Simulation summary

Hf₂MoAl₃ intermetallic (R3̄m)
functional: DFT-r2SCAN
C11: 268 GPa
C12: 79.4 GPa
C13: 88.2 GPa
C33: 280 GPa
C44: 113 GPa
C14: 14.7 GPa

MnPt₁₂In₃ intermetallic (P4/mmm)
functional: DFT-r2SCAN
C11: 285 GPa
C12: 192 GPa
C13: 187 GPa
C33: 282 GPa
C44: 81.8 GPa
C66: 86.7 GPa